When Ca3Rh2Bi3 [Cmcm] is calculated with r²SCAN+rVV10, the magnetic moment is 0.00 μB/atom. We ran HSEsol on Tl2SeBr4 [I4/mmm] and found that its magnetic moment is 0.00 μB/atom. We ran r2SCAN meta-GGA on Ga2Ag4Ba [Cmmm] and found that its magnetic moment is 0.00 μB/atom. When HfGeTe3 [Pnma] is calculated with r²SCAN+D4, the magnetic moment is 0.00 μB/atom. When La2GeP [Cmcm] is calculated with r2SCAN meta-GGA, the magnetic moment is 0.00 μB/atom. We ran r²SCANh on Ga2GeSe [I-42d] and found that its magnetic moment is 0.00 μB/atom. We ran r2SCAN meta-GGA on stannite CdCu2SiTe4 and found that its magnetic moment is 0.00 μB/atom. When ZnBeSi2P4 [I-4] is calculated with r²SCANh, the magnetic moment is 0.00 μB/atom. When gamma-Si3N4 [Fd-3m] is calculated with HSE06 hybrid DFT, the magnetic moment is 0.00 μB/atom. We ran r2SCAN meta-GGA on AlCdSbTe [Pmn21] and found that its magnetic moment is 0.00 μB/atom. We ran HSE06 hybrid DFT on CdHg2Se3 [Imm2] and found that its magnetic moment is 0.00 μB/atom. When Y2ZrN3 [P-3m1] is calculated with DFT (PBEsol), the magnetic moment is 0.00 μB/atom. When ordered Mg0.5Zn0.5Ag [Fm-3m] is calculated with r²SCAN+rVV10, the magnetic moment is 0.00 μB/atom. We ran r2SCAN meta-GGA on TaWCo6 [P-6m2] (remark: the magnetic order is undecided) and found that its magnetic moment is 0.00 μB/atom. When Bi2NiO6 [P42/mnm] is calculated with r²SCAN+U, the magnetic moment is 0.00 μB/atom. We ran r²SCAN+rVV10 on Sn12CaNa10 [I-43m] and found that its magnetic moment is 0.00 μB/atom.